Within r2SCAN+rVV10, a rearranged form of bare β-Si3N4(0001), after replacing 2 N by 3 O at 5.3 places per nm² (lateral cell area of 1.50 nm²) (remark: a rebuilt layer, which a real surface needn't reach; the slab may be too thin) is found to have an E_HOMO of the slab's top half (vs. vacuum level) of -7.08 eV and a CBM of the slab's upper half vs. vacuum of -3.19 eV.

Within HSE06//r2SCAN+rVV10, F adsorbed on clean GaN(10-10), coverage 6.1 nm⁻² (lateral cell area of 0.99 nm²) (remark: a rebuilt layer, which a real surface needn't reach) is found to have an E_HOMO of the slab's top half (vs. vacuum level) of -7.96 eV and a CBM of the slab's upper half vs. vacuum of -4.70 eV.

Within HSE06//r2SCAN+rVV10, initially bare anatase TiO2(101), after replacing 5.2 O per nm² by S (lateral cell area of 1.16 nm²) is found to have an E_HOMO of the slab's top half (vs. vacuum level) of -7.46 eV and a CBM of the slab's upper half vs. vacuum of -5.36 eV.

Cl adsorbed on clean InP(110), coverage 8.2 nm⁻² (lateral cell area of 1.47 nm²) was studied in r2SCAN+rVV10 (remark: a rebuilt layer, which a real surface needn't reach; this method missed its lab check on level shifts), where its E_HOMO of the slab's top half (vs. vacuum level) equals -6.62 eV and its CBM of the slab's upper half vs. vacuum equals -5.49 eV.